First-principles data

## O-covered W(110) (0.50 ML, threefold sites, 2×1), Mo atom (in ClMoO2; bonded to 2 O and Cl, and to O and W of the surface) of the adsorbed product of the step MoO2Cl2 → MoO2Cl* + Cl*, coverage 0.88 per nm²
r²SCAN on r²SCAN+rVV10 geometries results
remark: the product may have lower forms
ground-state q_Bader(Mo): 1.91 e
Bader charge on core-ionised Mo, counting the hole's positive charge: 1.48 e
Bader electron gain ΔN of the adsorbate in response to core ionization (overestimates the transferred charge): 1.19

## bare TiN(100) surface, Mo atom (bonded to O and 4 Cl, and to N of the surface) of intact adsorbed MoOCl4, coverage 0.86 per nm²
r²SCAN on r²SCAN+rVV10 geometries results
remark: partly dissociated, with a bond stretched by over 18%; may be in another magnetic state
ground-state q_Bader(Mo): 1.74 e
Bader charge on core-ionised Mo, counting the hole's positive charge: 1.31 e
Bader electron gain ΔN of the adsorbate in response to core ionization (overestimates the transferred charge): 1.23

## bare Mo(110), surface Mo atom (bonded to H and 10 Mo; level with the adsorbate-free surface's top heavy atom; one of 2 alike) beside reacted SiH3 (split into SiH (on Mo) and 2 × H (on Mo)), coverage 0.89 per nm²
r²SCAN on r²SCAN+rVV10 geometries results
remark: other products may be lower
ground-state q_Bader(Mo): 0.11 e
Bader charge on core-ionised Mo, counting the hole's positive charge: -0.33 e
difference between the highest and lowest initial-state Mo 3d5/2 shifts of like atoms: 0.05 eV

## NV (space group P-6m2), Mo diffusing by the vacancy mechanism, on V's site, paired with a vacancy of V
DFT-r2SCAN results
QB(Mo, TS) from Bader charge analysis: 1.44 e
magnetic moment of Mo at the transition state: 0.2 Bohr magnetons
transition-state relaxation volume: 4.8 Å3
closest Mo-N contact in the saddle-point configuration: 1.88 Å

## amorphous Al3O3N with one added Mo atom, charge 0, mean over cells
DFT-r2SCAN results
remark: a learned potential made the glass; an electronic state is unsure
atoms-in-molecules charge of Mo at the migration TS: 0.19 e
total magnetization at the diffusion saddle point: 4 Bohr magnetons
closest-atom distance from Mo in the transition-state configuration for migration: 2.15 Å
network deformation energy of the glass in the activated state of the diffusion hop: 3.89 eV

## Ti3SiC2 (space group P63/mmc), Mo migration by the interstitial mechanism
DFT-r2SCAN results
Bader charge of Mo in the lowest-energy configuration: -0.62 e
m_Mo, lowest-energy state: 0 Bohr magnetons
ΔV_rel (ground state): 14.7 Å3
closest Mo-Si contact in the lowest-energy structure: 2.36 Å
closest Mo-Ti contact in the lowest-energy structure: 2.54 Å

## Mo(110)/a-SiO2/Mo(110) (+1.8 O/nm²), Mo atom (bonded to 1 N at 2.14 Å, 8 Mo at 2.58 to 3.19 Å and 1 Si at 2.58 Å; bonded to the added N; in the electrode's outer plane) at N on O's site (1.5 Å outside the electrode's outer plane) in a stack
DFT-r2SCAN results
remark: one small model of the interface; the stack has a lower, rebuilt form
q_Bader(Mo) in the ground state: 0.36 e

## Ta4N5 (space group I4/m), Mo on Ta's site
DFT-r2SCAN results
Bader charge on Mo: 1.43 e
local magnetic moment on Mo: 0 Bohr magnetons
relaxation volume: -0.7 Å3
shortest Mo-N interatomic distance: 2.12 Å